Calculated properties

gas-phase dissociation Mg(EtCp)F⁻ → Mg(EtCp)⁻ + F
functional: ωB97M-V//ωB97X-D3(BJ)
remark: not checked against measurements
dissociation energy at 0 K: 5.11 eV

gas-phase dissociation VEt3(OH)⁻ → VEt3⁻ (rearranged) + OH
functional: ωB97M-V//ωB97X-D3(BJ)
remark: not checked against measurements
dissociation energy at 0 K: 4.86 eV

the gas-phase dissociation Zn(dmp)2⁺ → Zn(dmp)⁺ + dmp, dmp: 3-dimethylaminopropyl
functional: ωB97M-V//ωB97X-D3(BJ)
remark: not checked against measurements
dissociation energy at 0 K: 2.46 eV

gas-phase dissociation MgCp(OSiMe3)⁺ (rearranged) → MgCp + OSiMe3⁺ (rearranged)
functional: ωB97M-V//ωB97X-D3(BJ)
remark: not checked against measurements
dissociation energy at 0 K: 2.45 eV

gas-phase dissociation AlCl2(hmds)⁺ → AlCl(hmds) + Cl⁺, hmds: bis(trimethylsilyl)amido
functional: ωB97M-V//ωB97X-D3(BJ)
remark: not checked against measurements
dissociation energy at 0 K: 9.73 eV

gas-phase dissociation NbF4(NEtMe)⁺ → NbF4 + NEtMe⁺ (rearranged)
functional: ωB97M-V//ωB97X-D3(BJ)
remark: not checked against measurements; the ion is at best metastable
dissociation energy at 0 K: -0.56 eV

the gas-phase dissociation W(CO)5(py)⁺ → W(CO)5 + pyridine⁺, py: pyridine
functional: ωB97M-V//ωB97X-D3(BJ)
remark: not checked against measurements; far from the other functionals
dissociation energy at 0 K: 3.86 eV

gas-phase dissociation SeMe(tBu)⁻ (in loosely held pieces) → SeMe⁻ + tBu
functional: ωB97M-V//ωB97X-D3(BJ)
remark: not checked against measurements; the ion is at best metastable
dissociation energy at 0 K: 0.28 eV

gas-phase dissociation FeCp(SiH3)(CO)2⁻ → Fe(SiH3)(CO)2⁻ (rearranged) + Cp
functional: ωB97M-V//ωB97X-D3(BJ)
remark: not checked against measurements; the double hybrid and the other functionals disagree; spin-contaminated
dissociation energy at 0 K: 2.79 eV

the gas-phase dissociation Fe(CO)3(py)⁺ → Fe(CO)3⁺ + pyridine, py: pyridine
functional: ωB97M-V//ωB97X-D3(BJ)
remark: not checked against measurements; far from the other functionals; a ground state's spin is unsure
dissociation energy at 0 K: 2.12 eV

gas-phase dissociation Cr(CO)5(CNMe)⁻ (in loosely held pieces) → Cr(CO)5⁻ + CNMe, CNMe: methyl isocyanide
functional: ωB97M-V//ωB97X-D3(BJ)
remark: not checked against measurements
dissociation energy at 0 K: 0.35 eV

gas-phase dissociation Y(NH2)(NMe2)2⁺ → Y(NMe2)2 + NH2⁺
functional: ωB97M-V//ωB97X-D3(BJ)
remark: not checked against measurements
dissociation energy at 0 K: 8.35 eV

the gas-phase dissociation Mo(CO)5(NMe3)⁺ → Mo(CO)5⁺ + NMe3
functional: ωB97M-V//ωB97X-D3(BJ)
remark: not checked against measurements; far from the other functionals
dissociation energy at 0 K: 2.12 eV

the gas-phase dissociation NiH(iPr-amd)⁺ → Ni(iPr-amd)⁺ + H, iPr-amd: N,N'-diisopropylacetamidinato
functional: ωB97M-V//ωB97X-D3(BJ)
remark: not checked against measurements; a ground state's spin is unsure
dissociation energy at 0 K: 1.66 eV

gas-phase dissociation Ti(NMe2)3(O2CH)⁺ → Ti(NMe2)3 + O2CH⁺ (rearranged)
functional: ωB97M-V//ωB97X-D3(BJ)
remark: not checked against measurements
dissociation energy at 0 K: 5.47 eV

gas-phase dissociation ScCp2Br⁻ → ScCpBr + Cp⁻
functional: ωB97M-V//ωB97X-D3(BJ)
remark: not checked against measurements
dissociation energy at 0 K: 3.11 eV

MgCl(NiPr2)⁻(g) → Mg(NiPr2)(g) + Cl⁻(g)
functional: ωB97M-V//ωB97X-D3(BJ)
remark: not checked against measurements
dissociation energy at 0 K: 1.86 eV

the gas-phase dissociation V(NtBu)H3⁺ (rearranged) → V(NtBu)H2⁺ (rearranged) + H
functional: ωB97M-V//ωB97X-D3(BJ)
remark: not checked against measurements; unsure, as CCSD(T) disagrees; spin-contaminated; lacks the spin-orbit correction
dissociation energy at 0 K: 1.97 eV